We ran r2SCAN+rVV10 on orthorhombic YCrO$_{3}$(110)/orthorhombic BaCO$_{3}$(100) and found that its ideal work of separation (W$_{sep}$) is 1.45 J m-2, its shortest interfacial contact distance is 1.98 angstrom and its interface dipole potential step ΔV is 0.426 eV.
When Pa-3 SrN2O6(100) on P-4m2 Ga2AsP(001) [zincblende (100)] is calculated with r2SCAN+rVV10, the ideal work of separation (W$_{sep}$) is 0.336 J m-2, the shortest interfacial contact distance is 2.24 angstrom and the interface dipole potential step ΔV is 0.111 eV.
We ran r2SCAN+rVV10 on orthorhombic SrGa$_{2}$Te$_{4}$(010)/hexagonal ZnO(0001)A and found that its ideal work of separation (W$_{sep}$) is 1.14 J m-2, its shortest interfacial contact distance is 2.36 angstrom and its interface dipole potential step ΔV is -0.830 eV.
We ran r2SCAN+rVV10 on monoclinic CuAl(11-2)/rhombohedral RbYS$_{2}$(10-14) (remark: this method failed a lab check: work of separation) and found that its ideal work of separation (W$_{sep}$) is 0.879 J m-2.